Computed values

| Formula | System | Method | Remark | E_B(N 1s) − E_B(N 1s of N bonded to 2 C and one Hf in gaseous TEMAH) [eV] |
|---|---|---|---|---|
| dehydrated a-SiO2 surface carrying free OH groups (1.4 per nm²) alongside strained, exposed Si atoms | N atom (bonded to 2 C and Hf; one of 2 alike) of intact adsorbed Hf(NEtMe)4, areal coverage of 0.69 per square nanometer | HSE06 ΔSCF on r2SCAN+rVV10 geometries | not checked against measurements; one small patch, and a learned potential made the glass; the surface is metastable, as it has a lower form; at best metastable, as a reacted form is lower | 0.31 |